Simulation summary

[rev-vdW-DF2] Si2H6 surface species on tetragonal MoSi2(110) with Mo and Si in the outermost layer (remark: an adsorbate has partly split): d_min(Si_ads-Si_surf) = 2.50 angstrom, shortest Si–Mo bond length between adsorbate and surface = 2.52 angstrom, shortest H–Mo bond length between adsorbate and surface = 1.80 angstrom, maximum Si-H bond length within the adsorbate = 1.77 angstrom, r(Si–Si) within the adsorbate = 2.69 angstrom
[rev-vdW-DF2] SiH2Cl on Si-terminated C54 TiSi2(111) with 8.8 preadsorbed Si atoms per nm², surface cell area 1.36 nm²: d_min(Si_ads-Si_surf) = 2.34 angstrom, silicon–hydrogen bond length in the adsorbate = 1.49 angstrom, silicon–chlorine bond length in the adsorbate = 2.08 angstrom